Calculated properties

Crystal; Space group; System; Functional; Remark; ²⁵Mg A-tensor eigenvalue closest to zero [MHz]; ²⁵Mg principal hyperfine coupling constant of intermediate magnitude [MHz]; ²⁵Mg principal hyperfine coupling constant of largest magnitude [MHz]
MgO; Fm-3m, #225; Mg vacancy defect, charge 0, spin 1, about D4h symmetry, nucleus: Mg with 6 O at 2.01 to 2.23 Å, 2.23 Å from the atom with the most spin, mean of 2 alike; HSE06; "HSE06, which gave the structure, may spread the hole too far; the isotropic part lacks core polarization"; 1.94; 3.23; 3.23